Computed values

rev-vdW-DF2 predicts that ordered BiAsSe2Te0.5S0.5 [P2/m] has a mixing energy relative to BiAsSe2Te and BiAsSe2S in the R-3m structure of 16.35 meV per atom. rev-vdW-DF2 gives ordered BiAsSe2Te0.25S0.75 [Pm] a mixing energy relative to BiAsSe2Te and BiAsSe2S in the R-3m structure of 8.970 meV per atom. HSE06+D3(BJ) gives Bi4As4Se8Te3S [Pm] (remark: doubtful: it includes the strain energy of another functional's geometry) a mixing energy relative to BiAsSe2Te and BiAsSe2S in the R-3m structure of 2.216 meV per atom.